Simulation summary

[r2SCAN on HSE06 geometries] ordered Hf0.5Zr0.5O2 in Pc, No. 7, F-on-O substitution adjacent to a F-on-O substitution, polar orthorhombic phase, Hf and Zr in alternate (001) planes, charge +1, spin 1/2, on the O site with 1 Hf and 2 Zr at a mean 2.11 Å and the O site with 2 Hf and 1 Zr at a mean 2.11 Å, about C1 symmetry, nucleus: Zr with 7 O at 2.06 to 2.26 Å, 3.42 Å from the atom with the most spin (remark: hardly checked against measurements for such a metal; this charge is never the stable one; the orbital term is left out, and may be large; the isotropic part lacks core polarization; in a test radical the isotropic part was over 25% off the all-electron value): Zr-91 spin-dipolar hyperfine constant A_dip (A∥ = A_iso + 2A_dip) = 1.32 MHz
[r2SCAN on HSE06 geometries] monoclinic ZrO2 in P21/c, No. 14, Al-on-Zr substitution adjacent to an Y-on-Zr substitution, charge -1, spin 1/2, about C1 symmetry, nucleus: Zr with 7 O at 2.05 to 2.28 Å, 6.76 Å from the atom with the most spin (remark: this charge is never the stable one; the isotropic part lacks core polarization; in a test radical the isotropic part was over 25% off the all-electron value): Zr-91 spin-dipolar hyperfine constant A_dip (A∥ = A_iso + 2A_dip) = -0.31 MHz
[r2SCAN on HSE06 geometries] zircon-type ZrSiO4, N-on-O substitution adjacent to a P-on-Si substitution, charge +1, spin 1/2, about Cs symmetry, nucleus: Zr with 7 O at 2.09 to 2.30 Å and 1 N at 2.26 Å, 2.26 Å from the atom with the most spin (remark: the isotropic part lacks core polarization; in a test radical the isotropic part was over 25% off the all-electron value): Zr-91 spin-dipolar hyperfine constant A_dip (A∥ = A_iso + 2A_dip) = 1.05 MHz